First-principles data

At the GFN1-xTB (tight binding) level, In$_2$AlP$_2$As (I$\bar{4}$m2) (+1.6% equibiaxial strain in (001), other strain components zero) shows an energy relative to the unstrained cell of 5.491 meV/atom and a mean in-plane stress, positive in tension of 2.144 GPa. At the BLYP level, Mg5PdIn (P4/mmm) shows an energy of formation of -0.35 eV/atom. According to LDA, CaPbSSe (R3m) has an energy of formation of -1.37 eV/atom. At the PBEsol level, TaRh2Zn (I4/mmm) shows a density of states within about 0.2 eV of the Fermi level of 0.317 states/eV per atom, a mean Fermi velocity of 6.393 10⁵ m/s, a shear modulus (Hill average) of 90.59 GPa, a Young's modulus (Hill average) of 241.7 GPa, an elastic constant C11 of 309.4 GPa and an elastic constant C12 of 190.6 GPa. According to r2SCAN, Mo3Ir (Pm-3n) (at 2.5 GPa) (remark: without LO-TO splitting) has a top optical phonon of 277 cm-1. At the TM level, C54-titanium disilicide (+2.4% axial strain in the [100] direction) shows a density of states within about 0.2 eV of the Fermi level of 0.358 states/eV per atom, an energy relative to the unstrained cell of 7.614 meV/atom and a uniaxial stress, positive in tension of 7.436 GPa. According to HSE06, ordered PbGe$_{0.5}$Si$_{0.5}$ (I2$_1$2$_1$2$_1$) has a density of states within about 0.4 eV of the Fermi level of 0.130 states/eV per atom. At the r2SCAN level, MgZn4SeS2Te2 (Cm) (remark: doubtful) shows a hole mass (harmonic mean over directions) of 0.341 m_e. At the PBEsol level, In$_3$NAs$_2$ (P3m1) shows a density of states within about 0.2 eV of the Fermi level of 0.135 states/eV per atom. According to PBEsol, MgCd$_3$Hg$_2$S$_6$ (P3m1) (uniaxial [11$\bar{2}$0] strain of +1.6%, laterally clamped) has a calculated smallest direct gap of 0.369 eV. According to PBEsol, ordered Rb$_{0.5}$K$_{0.5}$O (C2/c) has a mean electron mass of 0.96 m_e. At the AM05 level, LiAg$_2$In$_3$O$_6$ (C2/m) shows a hole mass (harmonic mean over directions) of 1.568 m_e. According to r2SCAN, NiB4 (R-3m) has a volume of 7.3 Å³/atom. According to optPBE-vdW, Ba$_2$PtCu (R3m) has a volume of 36.8 Å³/atom. According to SevenNet-l3i5 (machine-learned potential), AuRhS$_2$ (R$\bar{3}$m) has an energy of formation of -0.37 eV/atom. According to PBEsol, chalcopyrite AGSe (3 GPa) has a calculated band gap of 0.35 eV. In experiments on AgGaSe2 (I-42d) at ambient pressure, the band gap is 1.8 eV.